Compound & Space group & System & Functional & Remark & Work function Φ [eV] \\
\hline
Au3Sb2 & #72 & (0 1 0) slab, t_film = 17.0 Å & LDA & - & 4.64 \\
ScSbSe2Te & - & neutral tellurium-on-antimony antisite (Te_Sb) (site 3 of 3) in a sheet, supercell size: 30 atoms & r²SCAN & doubtful & 4.39 \\